Calculated properties

tetragonal Ir1 Ta2 W2 in No. 139 by HSE06 => average DOS within approximately ±0.2 eV of the Fermi level 0.583 states/eV per atom
rhombohedral Al1 Rh1 Sr2 in No. 160 by r2SCAN => average DOS within approximately ±0.2 eV of the Fermi level 0.679 states/eV per atom, Fermi velocity averaged over the Fermi surface 4.554 10⁵ m/s
tetragonal Fe1 Hf1 Pd6 in No. 123, biaxially strained by -2.4% in the (001) plane, cell otherwise fixed by HSE12s => average DOS within approximately ±0.2 eV of the Fermi level 0.191 states/eV per atom, degree of spin polarisation around EF -2.99 %, maximum local spin moment 4.053 Bohr magnetons
cubic Al1 Cu1 Fe1 Ti1 in No. 216 by HSE06 => average DOS within approximately ±0.2 eV of the Fermi level 0.571 states/eV per atom, Fermi velocity averaged over the Fermi surface 4.267 10⁵ m/s, Hill shear modulus 65.85 GPa, Young's modulus (Voigt–Reuss–Hill average) 174.9 GPa, elastic stiffness constant C11 202.7 GPa, elastic stiffness constant C12 153.1 GPa
ZrTaSe2Te2 in P-3m1, at 1.5 GPa by r2SCAN+D3(BJ) => average DOS within approximately ±0.2 eV of the Fermi level 0.456 states/eV per atom
rhombohedral C3 Si1 Ta3 Ti1 in No. 160 by HSE06 => average DOS within approximately ±0.2 eV of the Fermi level 0.367 states/eV per atom
cubic B1 C3 Hf4 in No. 221, +2.4% strain along [111], no Poisson relaxation by PBEsol => average DOS within approximately ±0.2 eV of the Fermi level 0.269 states/eV per atom, strain-induced change in total energy 9.184 meV/atom, longitudinal stress in uniaxial tension (+) or compression (−) 9.787 GPa
hexagonal Ba1 Si1 Zn1 in No. 194, biaxially strained by +2.4% in the (10-10) plane, cell otherwise fixed by AM05 => average DOS within approximately ±0.2 eV of the Fermi level 0.304 states/eV per atom